Computed values

Task: estimate the DFT (PBE) result for an aluminum dopant on a silicon site (AlSi) (3-fold site) in trigonal tungsten ruthenium silicide WRuSi [P31m] (sublattice concentration 1/9) (remark: doubtful: the average over energy may be far from the value at the Fermi level itself, and can even change the other way).
Answer: near-Fermi-level density of states (DOS, window half-width ≈ 0.4 eV) 0.880 states/eV per atom

Task: estimate the r2SCAN meta-GGA result for Sn substituting for As (3-fold site) in ReFeAs [P-62m] (1 in 9).
Answer: near-Fermi-level density of states (DOS, window half-width ≈ 0.4 eV) 0.767 states/eV per atom, electron spin polarization in an energy window around EF -17.26 %, total spin moment per cell 9.854 μ_B and maximum local spin moment 1.749 μ_B